Computed values

## YSnGe (Cmcm, No. 63)
rev-vdW-DF2 results
formation energy: -0.69 eV per atom